First-principles data

## Ta4C2SeS3 [Pm]
HSE06+D3(BJ) results
enthalpy of formation: -1.1 eV per atom

## HgP₂ [Pna2₁]
r2SCAN meta-GGA results
enthalpy of formation: 0.0 eV per atom